r²SCAN predicts that Al(Ge) (site 3 of 6) in tetragonal Ge5Sn (P-4m2) (1 in 20) has a substitution energy of 0.17 eV.

HISS+SOC gives the tetragonal Al2AuCaPt (100) surface (P4/nmm) (6.4 Å film) (remark: doubtful: it includes the strain energy of another functional's geometry) a surface energy of 1.10 J/m².

r²SCAN gives Cs(Rb) in tetragonal F2Rb (I4/mmm) (1 in 8) a density of states within about 0.4 eV of the Fermi level of 0.753 states/eV per atom.

r²SCAN+rVV10 predicts that orthorhombic NaO (Immm) has a calculated smallest direct gap of 2.750 eV.

HSE12 predicts that the rhombohedral GaIn8Mg6 (0001) surface (R-3) (12.2 Å film) (remark: doubtful) has a density of states within about 0.2 eV of the Fermi level of 0.282 states/eV per atom.

HISS predicts that Pb8Se5S (C2/m) (remark: doubtful: it includes the strain energy of another functional's geometry) has an energy of mixing from Pb4S3 and Pb4Se3 in the R-3m structure of 0.113 meV/atom.

HSE06 gives the (100) surface of V8Mo (I4/mmm) (8.9 Å film) a work function of 3.64 eV.

r²SCAN predicts that Sr(K) in rinneite Cl6FeK3Na (1 in 12) has a net spin moment of the cell of 15 μB and a largest spin moment on one atom of 3.471 μB.

optB88-vdW gives Lu(Cr) (3-fold site) in cubic C6Cr23 (Fm-3m) (1 in 23) (remark: doubtful: it includes the strain energy of another functional's geometry) a substitution energy of 2.07 eV.

HSE12s+SOC predicts that the orthorhombic MoSi2Ta3 (110) surface (Fmm2) (4.3 Å film) (remark: doubtful: it includes the strain energy of another functional's geometry) has a surface energy of 2.48 J/m².

HSE06 predicts that neutral V(Te) (site 3 of 4) in monoclinic Cd3Te4Zn (Pm) (32-atom cell) has a calculated widest gap near the Fermi level of 1.898 eV and a calculated gap between filled and empty levels of 1.898 eV.

HSE06 predicts that Se(Te) (site 2 of 3) in orthorhombic BaCuLaTe3 (Pnma) (4.17% Se) has a lattice constant a of 11.89 Å, a lattice constant b of 4.541 Å, a lattice constant c of 14.92 Å, a mean distance from the doped site to its 2 nearest neighbours of 2.606 Å and a change in volume per atom of -1.033 %.

MS0 gives monoclinic IMo2SSe6Ta2 (Pm) (close pair) (remark: doubtful: it includes the strain energy of another functional's geometry) an interaction energy of the pair (negative for attraction) of 0.257 eV.

MS2 predicts that monoclinic Cl2HfS2 (C2/m) has a mean electron effective mass of 2.42 electron masses.

HSE06 predicts that the orthorhombic Ba6InMg2 (110) surface (Fmmm) (11.2 Å film) has a calculated band gap of 0.00 eV.

LDA predicts that the tetragonal Be2N2Sr (101) surface (I4/mcm) (8.9 Å film) has an ionization potential of 4.00 eV.

r²SCAN predicts that neutral Ag(Al) in cubic AgAlAuY (F-43m) (32-atom cell) has a density of states within about 0.4 eV of the Fermi level of 0.397 states/eV per atom.

r²SCAN predicts that rhombohedral CCrN3Ti3 (R3m) has a density of states within about 0.4 eV of the Fermi level of 0.301 states/eV per atom, a spin polarisation near the Fermi level of -18.25 % and a largest spin moment on one atom of 2.662 μB.

r²SCAN gives Ca2IrRhAl (Imm2) a volume of 20.4 Å³ per atom.

AM05 gives orthorhombic Mo2SnV3 (Cmmm) (remark: doubtful: it includes the strain energy of another functional's geometry) an energy of mixing from Mo5Sn and V5Sn in the Cmmm structure of -103.8 meV/atom.

PBEsol gives the rocksalt NpTe (110) surface (6.5 Å film) a net magnetic moment of 2.34 μB per atom.

HSE06 gives the orthorhombic AuPd8Sn2 (001) surface (Immm) (12.0 Å film) a work function of 4.77 eV.

MACE-MPA-0 (machine-learned potential) gives 3R-CuInO2 a bulk modulus of 109 GPa.

r²SCAN gives neutral N(i) in rhombohedral AlCoMo3Nb3 (R3) (32-atom cell, from the pure elements) a formation energy of -0.64 eV.